## cadmium hafnate in C2/m
revPBE results
formation energy from the elements: -2.35 eV per atom

## In3AlGa2Se3Te3, sheet
AM05 results
remark: doubtful
conduction band minimum below the vacuum level: 4.28 eV

## ZrTi3Ge4Si4 in C222
DFT (r2SCAN) results
cell volume per atom: 15.5 Å³ per atom

## Ru5Pt3 in P-6m2, substitutional Au on the Pt site (AuPt) (next to 9 Pt and 3 Ru), 8.33% Au
r2SCAN+rVV10 results
electronic density of states near the Fermi level (within about 0.4 eV): 0.971 states/eV per atom

## Si3C2Ge in C222_1, (110)-oriented surface, 13.6 Å film
PET-OMat-S (machine-learned potential) results
surface formation energy: 1.30 J/m^2

## Ba2As2Se5 in P21, neutral As vacancy (site 4 of 4), 36-atom cell
DFT (PBE) results
total magnetization of the cell: 1.003 μB
maximum site-projected spin moment: 0.205 μB

## Ca3BN3 in P4/mmm, (110)-oriented surface, 12.5 Å film
DFT (PBE) results
conduction band minimum below the vacuum level: 1.40 eV

## TiAl2 in Cmcm, (001) surface, 5.6 Å film
DFT (r2SCAN) results
workfunction: 4.22 eV